Calculated properties

In the lab, LiNbO3 (R3c) shows an optical gap of 3.72 eV (single crystal, nominally pure, congruent composition (Li-deficient), optical transmission edge). Within HISS, ferroelectric LiNbO<sub>3</sub> is found to have a theoretical VBM–CBM gap of 5.82 eV.

Within DFT (r2SCAN), CaAl<sub>2</sub>Te<sub>4</sub> (Cccm) is found to have a theoretical VBM–CBM gap of 1.81 eV.